DFT results

r2SCAN+rVV10 shifted to the HSE06 gap run on Tl2MnGaSe4 [I-4] finished: theoretical absorption onset energy minus bandgap = 0.15 eV, photon energy hν at the 10 per micron onset of direct absorption = 0.87 eV, α at 589 nm (direct transitions only) = 12 per μm, limiting efficiency of a 0.5-micrometre-thick solar cell based on the direct absorption spectrum = 18.9 %